NMe3 adsorbed on amorphous Al2O3 with 7.2 OH per nm² (coverage 0.90 per nm², intact) was studied in r²SCAN+rVV10 (remark: not checked against measurements; one small patch, and a learned potential made the glass; the surface is metastable, as it has a lower form), where its energy of adsorption, negative when adsorption is favorable equals -1.41 eV.
H atom loss from gaseous SnH2Cl2 to form SnHCl2 was studied in B2GP-PLYP-D3(BJ)//ωB97X-D3(BJ) (remark: not checked against measurements), where its bond dissociation energy (BDE) at 0 K equals 2.95 eV.
gaseous NiCl was studied in ωB97M-V//PBE0-D3(BJ), where its spin multiplicity of the lowest-energy spin state equals 2.
Within HISS, the C–vacancy pair in c-elemental silicon (net spin 1 μB at charge +1 and 0 μB at charge 0) (remark: the spin is unsure; may be a broken-symmetry spin state) is found to have a mass-weighted structural difference ΔQ = (Σ mi ΔR_i²)^½ between charge states +1 and 0 of 3.93 amu^½ Å and a largest single-atom relaxation between charge states +1 and 0 of 0.40 Å.